DFT results

Q: What does AM05 give for O$_4$Rb$_2$SbTl in Imm2, #44?
A: The electron effective mass m* is 0.74 mₑ.

Task: estimate the HSE06 hybrid DFT result for SY$_2$ in P6$_3$mc, #186.
Answer: volume per atom 26 Å³ per atom

Task: estimate the r2SCAN meta-GGA result for K2LiYI6 in R3.
Answer: volume per atom 41 Å³ per atom

Task: estimate the DFT (PBEsol) result for As$_2$B$_2$GaSb in P3m1, #156.
Answer: volume per atom 18 Å³ per atom